DFT (r2SCAN) gives Sr$_{6}$GaSi$_{2}$ (#71) a B$_{0}$ of 25 GPa.